- monoclinic MgWO$_{4}$, Au incorporated on the Mg sublattice, 1/4 substitution: r2SCAN meta-GGA substitution energy E$_{sub}$ 8.11 eV
- URu2Si2 in I4/mmm, (100) surface, 4.1 Å film: PBEsol+SOC (remark: not the ground state) net magnetization 0.30 μB per atom
- RuPdGaAl in #216, Sn incorporated on the Ga sublattice, 1/8 substitution: OFR2 electronic density of states near the Fermi level (within about 0.4 eV) 0.412 states/eV per atom
- InAlS$_{2}$ in #2: r2SCAN-L cell volume per atom 24.7 Å³/atom
- Hf$_{2}$TiGe$_{2}$ in #127: HSE06 hybrid DFT (remark: doubtful: it includes the strain energy of another functional's geometry) E$_{form}$ -0.76 eV per atom
- Hf$_{2}$ZrTi$_{2}$S$_{10}$ in #156, Br incorporated on the S sublattice (site 8 of 10), 1/30 substitution: mTASK (remark: doubtful) calculated maximum bandgap in the neighbourhood of the Fermi energy 0.638 eV
- In$_{2}$Ga$_{2}$PSb$_{3}$ in #156, neutral In-on-Ga antisite (next to 1 P and 3 Sb), 32-atom cell, chemical potentials of the pure elements: PET-OMAD-S+D3(BJ) (machine-learned potential) E$_{form}$ 0.31 eV
- Hf$_{2}$Nb$_{2}$Zn(110) slab in #139, d$_{slab}$ = 9.4 Å: DFT (PBEsol) electron work function 4.52 eV
- Ti10ON in P-1: r2SCAN meta-GGA calculated energy gap 0.00 eV
- ScAuIn in P63/mmc, (10-10) surface, 12.4 Å film: HSE06 hybrid DFT electronic density of states near the Fermi level (within about 0.2 eV) 0.486 states/eV per atom
- CsRbMgSn in Amm2, As substituting for Sn (site 1 of 2), 1 in 8: optB88-vdW (remark: doubtful: it includes the strain energy of another functional's geometry) substitution energy E$_{sub}$ -0.80 eV
- Hf$_{2}$Zr$_{3}$N$_{5}$ in #139: PET-MAD-S 1.6 (machine-learned potential) (remark: without LO-TO splitting) highest optical phonon frequency at Γ 492 cm-1